DFT results

A Nb atom occupying a Th lattice site (Nb(Th)) in Ca2 O20 Si8 Th1 (I422) was studied in r²SCAN with HSE06 band edges, where its emission FWHM at 300 K for electron capture in charge state +1 equals 0.73 eV.
Within r²SCAN with HSE06 band edges, an O atom occupying a P lattice site (O(P)) in Ba1 P2 Si2 (P4_2mc) is found to have a (+/-) CTL above the VBM of 1.08 eV and a (+/-) CTL below the CBM of 0.26 eV.
Within r²SCAN+U, an O4 Sc1 W1(131) slab (Cmmm) (outermost layer O, subsurface O and ScW) is found to have an offset of occupied surface levels above the VB edge of 0.34 eV and a half the trace of the surface stress tensor (tensile positive) of 0.8 N/m.
Within DD-RSH-CAM, a Mg atom occupying a Ga lattice site (Mg(Ga)) in Al2 As3 Ga1 (Cc) is found to have a (0/-) CTL above the VBM of 0.05 eV and a (0/-) CTL below the CBM of 2.11 eV.
an Al1 O4 V2(101) slab (I4_1/amd) (outermost layer Al, subsurface 4 O) was studied in r2SCAN meta-GGA, where its E_vac − E_F equals 3.79 eV.
Within r2SCAN meta-GGA, a Eu1 Pd1 Tl2(010) slab (Cmcm) (outermost layer Eu, subsurface 2 Tl) is found to have an E_vac − E_F of 3.03 eV.
Within r2SCAN meta-GGA, Sn on Ge's site next to a vacancy of Ge in zinc-blende SiGe (F-43m) (an ordered alloy) (remark: Sn_Ge–v_Ge(0) can rearrange into a lower defect; Sn_Ge(0) can rearrange into a lower defect; v_Ge(0) can rearrange into a lower defect) is found to have a pair binding energy (Sn(Ge) (q = 0) + V(Ge) (q = 0) → (Sn(Ge)–V(Ge)) (q = 0), positive if bound) of 0.40 eV.
a dioxomolybdenum(VI) nitrate(100) slab (P2_1/c) (outermost layer O, subsurface ON, from the bulk band edges) was studied in HSE06 hybrid DFT, where its E_vac − E_CBM equals 5.25 eV.
Within HSE06 hybrid DFT, a Ba1 Fe4 O8 Sr1(10-10) slab (P-31m) (outermost layer Fe2O3, subsurface Fe2O3, from the bulk band edges) is found to have an E_vac − E_CBM of 3.34 eV.
Within r2SCAN meta-GGA, a Ba2 Bi1 Cu2 S5(001) slab (C2/m) (outermost layer S, subsurface Bi) is found to have an E_vac − E_F of 5.48 eV.
Within HSE06 hybrid DFT, a vacancy of Ca next to a vacancy of F in CaF2 (Fm-3m) (remark: the host may rearrange around v_Ca–v_F(+2); a lower state of v_Ca–v_F(+2) may be missing; the host may rearrange around v_Ca–v_F(+1)) is found to have a (2+/+) CTL above the VBM of 0.49 eV and a (2+/+) CTL below the CBM of 8.96 eV.
A neutral O-site vacancy (V(O)) in La4 O4 Se3 (Amm2) (Wyckoff position 2b (0.5, 0, 0.61), in the O-rich limit) was studied in r2SCAN meta-GGA, where its formation enthalpy equals 6.37 eV.
Within r²SCAN+rVV10 with HSE06 band edges, a K atom occupying a Ba lattice site (K(Ba)) in Ba1 Mg2 Sb2 (P-3m1) (optimal growth conditions for forming the defect) is found to have an E_form at the VBM (q = 0) of 0.51 eV and an E_form at the VBM (q = -1) of 0.54 eV.
A neutral Rh vacancy in Ca2Rh5B4 (Fmmm) (site 8e at 0.25 0.25 0, Rh-rich) was studied in r2SCAN meta-GGA, where its formation enthalpy equals 2.87 eV.
Within r²SCAN+U, a La3 Mo1 O6(21-34) slab (R-3) (outermost layer LaO, subsurface LaO and O) is found to have an offset of occupied surface levels above the VB edge of 0.52 eV, an energy of the lowest unoccupied surface state below the CBM of 1.03 eV and a half the trace of the surface stress tensor (tensile positive) of 0.1 N/m.
Within r2SCAN meta-GGA, a Pt6 Si5(001) slab (P2_1/m) (outermost layer Pt, subsurface PtSi) is found to have an outward relaxation of surface Pt atoms relative to the slab center of -0.22 Å.
A Te interstitial (Te(i)) in Cd3 Hg1 Te4 (I-42m) was studied in r²SCAN+rVV10 with HSE06 band edges, where its unpaired electron number in the q = +2 state equals 0.00, its unpaired electron number in the q = +1 state equals 1 and its unpaired electron number in the q = 0 state equals 0.00.
A N-site vacancy (V(N)) in Ca1 Ge1 N2 (I-42d) was studied in DD-RSH-CAM (remark: further charges may be stable; The perfect crystal gains by a distortion that a defect or a carrier set off in another calculation, so it is probably unstable at 0 K, and these numbers are for the undistorted form), where its (3+/+) CTL above the VBM equals 0.99 eV, its (3+/+) CTL below the CBM equals 3.51 eV, its (+/0) CTL above the VBM equals 2.85 eV, its (+/0) CTL below the CBM equals 1.66 eV, its (0/-) CTL above the VBM equals 2.93 eV and its (0/-) CTL below the CBM equals 1.58 eV.
A C atom occupying an O lattice site (C(O)) in beta-distrontium silicate (at (0.35, 0.23, 0.82) on a 4e lattice site) was studied in HSE06 hybrid DFT (remark: further charges may be stable), where its (-/2-) CTL above the VBM equals 4.54 eV and its (-/2-) CTL below the CBM equals 1.80 eV.
a C4H5LiO2(20-1) slab (C2/c) (outermost layer H (out of H3CO), subsurface HC, H, C, H2CO (out of H3CO) and LiC, from the bulk band edges) was studied in r²SCAN+rVV10, where its valence band maximum below the vacuum level equals 6.36 eV.
Within r2SCAN meta-GGA, a self-trapped hole in BaNb2O4 (Pbcm) (remark: no self-trapped carrier was found) is found to have a self-trapping energy of 0.00 eV.
Al1 Ge1 S1 (R-3m) was studied in HSE06 hybrid DFT, where its computed monolayer band gap equals 1.02 eV.
Within r2SCAN meta-GGA, a Ruddlesden-Popper Sr2FeO4(110) slab (outermost layer a half layer of O, subsurface Sr2FeO2) is found to have a surface formation energy of 0.82 J/m2.
Interstitial H (H(i)) in Ag1 Cu2 P1 Se4 (I-42m) (optimal growth conditions for forming the defect) was studied in r²SCAN with HSE06 band edges, where its defect formation energy with E_F halfway between the VBM and CBM equals 1.69 eV.
Within r2SCAN meta-GGA, a Ca4 N4 Ti1(101) slab (P-1) (outermost layer Ca, subsurface CaN, from the bulk band edges) is found to have a valence band maximum below the vacuum level of 2.04 eV.
Within r²SCAN+rVV10, As1 Bi1 S3 (Pnma) is found to have a formation energy from the elements of -0.26 eV atom⁻¹.
a Cu1 Ni3(10-10) slab (P-6m2) (outermost layer Ni, subsurface 2 Ni) was studied in r2SCAN meta-GGA, where its E_vac − E_F equals 4.69 eV.
Within r2SCAN meta-GGA, cobalt dissolved at low concentration in Mo1 Ru3 (P-6m2) (remark: it replaces Mo; with a chemical potential of 0.0 eV for the replaced atom) is found to have a solution enthalpy referenced to the pure solute element of -0.22 eV.
Within r²SCAN+rVV10 with HSE06 band edges, a Sn atom occupying a Bi lattice site (Sn(Bi)) in Ag1 Bi2 Cl1 Se3 (P2_1/m) (2e site at (0.19, 0.25, 0.93), most favorable growth conditions for the defect) is found to have a defect formation energy with E_F halfway between the VBM and CBM of 0.46 eV.
Within r2SCAN meta-GGA, iron digermanide (I4/mcm) is found to have a magnetic moment of 0.00 μB per atom.
Within r²SCAN with HSE06 band edges, a Sc-on-As antisite defect (Sc(As)) in As2 H4 N1 O7 Sc1 (P2_1/c) (at (0.44, 0.63, 0.69) on a 4e lattice site) (remark: further charges may be stable; The perfect crystal gains by a distortion that a defect or a carrier set off in another calculation, so it is probably unstable at 0 K, and these numbers are for the undistorted form; From another starting structure this defect rearranged the whole cell, so a lower form exists, its energies are upper limits, and its levels may be wrong) is found to have a (0/-) CTL above the VBM of 2.47 eV, a (0/-) CTL below the CBM of 3.42 eV, a (-/2-) CTL above the VBM of 2.53 eV and a (-/2-) CTL below the CBM of 3.36 eV.
Within r²SCAN+U+rVV10, dichromium pentoxide (Pmmn) is found to have a monolayer thickness between outermost atomic centers of 4.50 Å, a d_interlayer (bulk) of 4.56 Å and a shortest interlayer contact of 2.85 Å.